Simulation summary

Crystal; Symmetry; Method; Remark; Result
ZrPdZn4; #191; r2SCAN; -; bulk modulus 126 GPa
In3AsTeSe2; #8; r2SCAN + SOC; -; "valence spin splitting 0.00 meV; valence spin splitting coefficient α 0.21 eV Å; conduction spin splitting 6 meV; conduction spin splitting coefficient α 0.49 eV Å"
Ca4ScSe5; #139; r2SCAN+rVV10; -; "mean Bader charge (Ca) 1.47 e; mean Bader charge (Sc) 1.65 e; mean Bader charge (Se) -1.51 e"
FeIn2Te3Se; #1; r2SCAN+rVV10; -; "elastic constant (C44) 22.4 GPa; elastic constant (C55) 21.5 GPa; elastic constant (C66) 24.7 GPa; elastic constant (C14) 0.1 GPa; elastic constant (C15) 2.5 GPa; elastic constant (C16) -1.9 GPa"
Y4Ni11In20; #12; r2SCAN; -; "mean Bader charge (Y) 1.59 e; mean Bader charge (Ni) -0.59 e; mean Bader charge (In) 0.01 e"
Sr2Ni4InSn3; P-4m2; r2SCAN; -; "width of hyperbolic range 0.00 eV; mean interband ε2 from 800 to 2500 nm 31"
Pd9Cu2In; P4/mmm; r2SCAN; -; "mean Bader charge (Pd) -0.17 e; mean Bader charge (Cu) 0.31 e; mean Bader charge (In) 0.86 e"
Ba2AuAl6Si4; #166; r2SCAN; metallic, and in good metals electrons carry most of the heat; "bulk over shear modulus 1.69; longitudinal sound speed 5.38 km/s; transverse sound speed 3.10 km/s; mean sound speed 3.44 km/s; Debye temperature 361 K; minimum lattice thermal conductivity 0.80 W/(m K)"
MnSc6O12; R-3; r2SCAN+U; -; formation energy -3.30 eV per atom
LaNpCl6; P-6; r2SCAN+rVV10; -; volume 25.7 Å³ per atom
Rb2Mo3O10; C2/c; r2SCAN; -; "shear modulus 9.7 GPa; Young's modulus 25.4 GPa; Poisson ratio 0.32; density 3.88 g/cm³; hydrostatic bulk modulus 22.2 GPa; universal anisotropy index 1.4"
MgAlSi; #129; r2SCAN; -; "electrons per atom (filled shells, Al 3p) 2.2; band centre from the Fermi level (filled shells, Al 3p) -5.66 eV; electrons per atom (filled shells, Si 3p) 3.6; band centre from the Fermi level (filled shells, Si 3p) -3.74 eV"